DFT results

TASK on r²SCAN+rVV10 geometries predicts that tantalum-doped 2H-WSe2 (P63/mmc) at a doping level of 6.7×10²⁰ atoms/cm³ (4.17% W-site substitution) (bulk layered crystal, periodic array of neutral dopants, at the undoped r2SCAN+rVV10 lattice, no spin-orbit coupling) (remark: not checked against measurements) has an energy of the conduction valley at 0.25 of the way from K to H relative to the band edge (undoped host) of 0.096 eV, a change on doping in the energy of the conduction valley at 0.25 of the way from K to H relative to the band edge of 0.026 eV, a depth of the valence valley at K below the valence band edge (undoped host) of 0.222 eV and a change on doping in the depth of the valence valley at K below the valence band edge of -0.049 eV.

TASK on r²SCAN+rVV10 geometries gives nitrogen-doped 2H-WSe2 (P63/mmc) at a doping level of 5.0×10²⁰ atoms/cm³ (1.56% Se-site substitution) (bulk layered crystal, periodic array of neutral dopants, at the undoped r2SCAN+rVV10 lattice, no spin-orbit coupling) (remark: not checked against measurements; its carriers are neither clearly free nor bound) an energy of the conduction valley at 0.25 of the way from K to H relative to the band edge (undoped host) of 0.097 eV, a change on doping in the energy of the conduction valley at 0.25 of the way from K to H relative to the band edge of -0.082 eV and a depth of the valence valley at K below the valence band edge (undoped host) of 0.222 eV.

r²SCAN on r²SCAN+rVV10 geometries gives tantalum-doped 2H-MoSe2 (P63/mmc) at a doping level of 3.2×10²⁰ atoms/cm³ (2% Mo-site substitution) (bulk layered crystal, periodic array of neutral dopants, at the undoped r2SCAN+rVV10 lattice, no spin-orbit coupling) (remark: not checked against measurements) an energy of the conduction valley at 0.25 of the way from K to H relative to the band edge (undoped host) of 0.179 eV, a change on doping in the energy of the conduction valley at 0.25 of the way from K to H relative to the band edge of 0.003 eV, a depth of the valence valley at K below the valence band edge (undoped host) of 0.323 eV and a change on doping in the depth of the valence valley at K below the valence band edge of -0.041 eV.

LAK on r²SCAN+rVV10 geometries predicts that rhenium-doped 2H-WSe2 (P63/mmc) at a doping level of 6.7×10²⁰ atoms/cm³ (4.17% W-site substitution) (bulk layered crystal, periodic array of neutral dopants, at the undoped r2SCAN+rVV10 lattice, site symmetry mm2, no spin-orbit coupling) (remark: not checked against measurements; another form is close in energy, and other methods may prefer it) has an energy of the conduction valley at 0.25 of the way from K to H relative to the band edge (undoped host) of 0.262 eV, a depth of the valence valley at K below the valence band edge (undoped host) of 0.222 eV and a change on doping in the depth of the valence valley at K below the valence band edge of -0.016 eV.

TASK on r²SCAN+rVV10 geometries predicts that As-substituted 2H-WS2 (P63/mmc, 6.25% of the S sublattice, 2.3×10²¹ dopants/cm³) (bulk layered crystal, periodic array of neutral dopants, at the undoped r2SCAN+rVV10 lattice, no spin-orbit coupling) (remark: not checked against measurements) has an energy of the conduction valley at 0.25 of the way from K to H relative to the band edge (undoped host) of 0.022 eV.

LAK on r²SCAN+rVV10 geometries gives phosphorus-doped 2H-WS2 (P63/mmc) at a doping level of 7.7×10²⁰ atoms/cm³ (2.08% S-site substitution) (bulk layered crystal, periodic array of neutral dopants, at the undoped r2SCAN+rVV10 lattice, no spin-orbit coupling) (remark: not checked against measurements) an energy of the conduction valley at 0.25 of the way from K to H relative to the band edge (undoped host) of 0.163 eV and a change on doping in the energy of the conduction valley at 0.25 of the way from K to H relative to the band edge of 0.005 eV.

LAK on r²SCAN+rVV10 geometries gives Ta-substituted 2H-WS2 (P63/mmc, 12.5% of the W sublattice, 2.3×10²¹ dopants/cm³) (bulk layered crystal, periodic array of neutral dopants, at the undoped r2SCAN+rVV10 lattice, no spin-orbit coupling) (remark: not checked against measurements) an energy of the conduction valley at 0.25 of the way from K to H relative to the band edge (undoped host) of 0.162 eV.

HSE06 on r²SCAN+rVV10 geometries predicts that niobium-doped 2H-MoSe2 (P63/mmc) at a doping level of 6.7×10²⁰ atoms/cm³ (4.17% Mo-site substitution) (bulk layered crystal, periodic array of neutral dopants, at the undoped r2SCAN+rVV10 lattice, no spin-orbit coupling) (remark: not checked against measurements) has an energy of the conduction valley at 0.25 of the way from K to H relative to the band edge (undoped host) of 0.170 eV, a change on doping in the energy of the conduction valley at 0.25 of the way from K to H relative to the band edge of 0.011 eV, a depth of the valence valley at K below the valence band edge (undoped host) of 0.272 eV and a change on doping in the depth of the valence valley at K below the valence band edge of -0.025 eV.

TASK on r²SCAN+rVV10 geometries predicts that chlorine-doped 2H-WS2 (P63/mmc) at a doping level of 7.7×10²⁰ atoms/cm³ (2.08% S-site substitution) (bulk layered crystal, periodic array of neutral dopants, at the undoped r2SCAN+rVV10 lattice, no spin-orbit coupling) (remark: not checked against measurements; its carriers are neither clearly free nor bound) has an energy of the conduction valley at 0.25 of the way from K to H relative to the band edge (undoped host) of 0.022 eV.

r²SCAN on r²SCAN+rVV10 geometries predicts that Br-substituted 2H-MoSe2 (P63/mmc, 6.25% of the Se sublattice, 2.0×10²¹ dopants/cm³) (bulk layered crystal, periodic array of neutral dopants, at the undoped r2SCAN+rVV10 lattice, no spin-orbit coupling) (remark: not checked against measurements) has an energy of the conduction valley at 0.25 of the way from K to H relative to the band edge (undoped host) of 0.179 eV, a change on doping in the energy of the conduction valley at 0.25 of the way from K to H relative to the band edge of 0.204 eV, a depth of the valence valley at K below the valence band edge (undoped host) of 0.323 eV and a change on doping in the depth of the valence valley at K below the valence band edge of -0.037 eV.

LAK on r²SCAN+rVV10 geometries gives Re-substituted 2H-MoSe2 (P63/mmc, 12.5% of the Mo sublattice, 2.0×10²¹ dopants/cm³) (bulk layered crystal, periodic array of neutral dopants, at the undoped r2SCAN+rVV10 lattice, no spin-orbit coupling) (remark: not checked against measurements) an energy of the conduction valley at 0.25 of the way from K to H relative to the band edge (undoped host) of 0.172 eV, a depth of the valence valley at K below the valence band edge (undoped host) of 0.315 eV and a change on doping in the depth of the valence valley at K below the valence band edge of -0.003 eV.

TASK on r²SCAN+rVV10 geometries predicts that phosphorus-doped 2H-MoSe2 (P63/mmc) at a doping level of 6.7×10²⁰ atoms/cm³ (2.08% Se-site substitution) (bulk layered crystal, periodic array of neutral dopants, at the undoped r2SCAN+rVV10 lattice, no spin-orbit coupling) (remark: not checked against measurements) has an energy of the conduction valley at 0.25 of the way from K to H relative to the band edge (undoped host) of 0.032 eV, a change on doping in the energy of the conduction valley at 0.25 of the way from K to H relative to the band edge of -0.022 eV, a depth of the valence valley at K below the valence band edge (undoped host) of 0.330 eV and a change on doping in the depth of the valence valley at K below the valence band edge of 0.060 eV.

HSE06 on r²SCAN+rVV10 geometries predicts that arsenic-doped 2H-MoSe2 (P63/mmc) at a doping level of 6.7×10²⁰ atoms/cm³ (2.08% Se-site substitution) (bulk layered crystal, periodic array of neutral dopants, at the undoped r2SCAN+rVV10 lattice, no spin-orbit coupling) (remark: not checked against measurements) has an energy of the conduction valley at 0.25 of the way from K to H relative to the band edge (undoped host) of 0.170 eV, a change on doping in the energy of the conduction valley at 0.25 of the way from K to H relative to the band edge of -0.008 eV, a depth of the valence valley at K below the valence band edge (undoped host) of 0.272 eV and a change on doping in the depth of the valence valley at K below the valence band edge of 0.036 eV.

r²SCAN on r²SCAN+rVV10 geometries predicts that tantalum-doped 2H-MoSe2 (P63/mmc) at a doping level of 6.7×10²⁰ atoms/cm³ (4.17% Mo-site substitution) (bulk layered crystal, periodic array of neutral dopants, at the undoped r2SCAN+rVV10 lattice, no spin-orbit coupling) (remark: not checked against measurements) has an energy of the conduction valley at 0.25 of the way from K to H relative to the band edge (undoped host) of 0.179 eV, a change on doping in the energy of the conduction valley at 0.25 of the way from K to H relative to the band edge of 0.011 eV, a depth of the valence valley at K below the valence band edge (undoped host) of 0.323 eV and a change on doping in the depth of the valence valley at K below the valence band edge of -0.072 eV.

LAK on r²SCAN+rVV10 geometries gives As-substituted 2H-WSe2 (P63/mmc, 6.25% of the Se sublattice, 2.0×10²¹ dopants/cm³) (bulk layered crystal, periodic array of neutral dopants, at the undoped r2SCAN+rVV10 lattice, no spin-orbit coupling) (remark: not checked against measurements) an energy of the conduction valley at 0.25 of the way from K to H relative to the band edge (undoped host) of 0.263 eV, a change on doping in the energy of the conduction valley at 0.25 of the way from K to H relative to the band edge of -0.011 eV, a depth of the valence valley at K below the valence band edge (undoped host) of 0.223 eV and a change on doping in the depth of the valence valley at K below the valence band edge of 0.113 eV.

r²SCAN on r²SCAN+rVV10 geometries gives niobium-doped 2H-MoSe2 (P63/mmc) at a doping level of 3.2×10²⁰ atoms/cm³ (2% Mo-site substitution) (bulk layered crystal, periodic array of neutral dopants, at the undoped r2SCAN+rVV10 lattice, no spin-orbit coupling) (remark: not checked against measurements) an energy of the conduction valley at 0.25 of the way from K to H relative to the band edge (undoped host) of 0.179 eV, a change on doping in the energy of the conduction valley at 0.25 of the way from K to H relative to the band edge of 0.004 eV, a depth of the valence valley at K below the valence band edge (undoped host) of 0.323 eV and a change on doping in the depth of the valence valley at K below the valence band edge of -0.035 eV.

TASK on r²SCAN+rVV10 geometries gives 2H-MoSe2 (P63/mmc) with Cl on 6.25% of the Se sites (2.0×10²¹ cm⁻³) (bulk layered crystal, periodic array of neutral dopants, at the undoped r2SCAN+rVV10 lattice, no spin-orbit coupling) (remark: not checked against measurements; its carriers are neither clearly free nor bound) an energy of the conduction valley at 0.25 of the way from K to H relative to the band edge (undoped host) of 0.032 eV, a depth of the valence valley at K below the valence band edge (undoped host) of 0.330 eV and a change on doping in the depth of the valence valley at K below the valence band edge of -0.032 eV.

r²SCAN on r²SCAN+rVV10 geometries gives 2H-WSe2 (P63/mmc) with Ta on 3.12% of the W sites (5.0×10²⁰ cm⁻³) (bulk layered crystal, periodic array of neutral dopants, at the undoped r2SCAN+rVV10 lattice, no spin-orbit coupling) (remark: not checked against measurements) an energy of the conduction valley at 0.25 of the way from K to H relative to the band edge (undoped host) of 0.255 eV, a change on doping in the energy of the conduction valley at 0.25 of the way from K to H relative to the band edge of 0.012 eV, a depth of the valence valley at K below the valence band edge (undoped host) of 0.225 eV and a change on doping in the depth of the valence valley at K below the valence band edge of -0.041 eV.

r²SCAN on r²SCAN+rVV10 geometries predicts that arsenic-doped 2H-WSe2 (P63/mmc) at a doping level of 3.2×10²⁰ atoms/cm³ (1% Se-site substitution) (bulk layered crystal, periodic array of neutral dopants, at the undoped r2SCAN+rVV10 lattice, no spin-orbit coupling) (remark: not checked against measurements) has an energy of the conduction valley at 0.25 of the way from K to H relative to the band edge (undoped host) of 0.255 eV, a change on doping in the energy of the conduction valley at 0.25 of the way from K to H relative to the band edge of -0.002 eV, a depth of the valence valley at K below the valence band edge (undoped host) of 0.225 eV and a change on doping in the depth of the valence valley at K below the valence band edge of -0.014 eV.

LAK on r²SCAN+rVV10 geometries gives 2H-MoSe2 (P63/mmc) with As on 6.25% of the Se sites (2.0×10²¹ cm⁻³) (bulk layered crystal, periodic array of neutral dopants, at the undoped r2SCAN+rVV10 lattice, no spin-orbit coupling) (remark: not checked against measurements) an energy of the conduction valley at 0.25 of the way from K to H relative to the band edge (undoped host) of 0.172 eV, a change on doping in the energy of the conduction valley at 0.25 of the way from K to H relative to the band edge of 0.012 eV, a depth of the valence valley at K below the valence band edge (undoped host) of 0.315 eV and a change on doping in the depth of the valence valley at K below the valence band edge of 0.181 eV.

TASK on r²SCAN+rVV10 geometries predicts that 2H-WS2 (P63/mmc) with Br on 1% of the S sites (3.7×10²⁰ cm⁻³) (bulk layered crystal, periodic array of neutral dopants, at the undoped r2SCAN+rVV10 lattice, no spin-orbit coupling) (remark: not checked against measurements; its carriers are neither clearly free nor bound) has an energy of the conduction valley at 0.25 of the way from K to H relative to the band edge (undoped host) of 0.022 eV.

r²SCAN on r²SCAN+rVV10 geometries predicts that 2H-phase WSe2 (P63/mmc) with 3.12% V-for-W substitution (dopant concentration 5.0×10²⁰ cm⁻³) (bulk layered crystal, periodic array of neutral dopants, at the undoped r2SCAN+rVV10 lattice, no spin-orbit coupling) (remark: not checked against measurements) has an energy of the conduction valley at 0.25 of the way from K to H relative to the band edge (undoped host) of 0.255 eV, a change on doping in the energy of the conduction valley at 0.25 of the way from K to H relative to the band edge of -0.025 eV, a depth of the valence valley at K below the valence band edge (undoped host) of 0.225 eV and a change on doping in the depth of the valence valley at K below the valence band edge of -0.039 eV.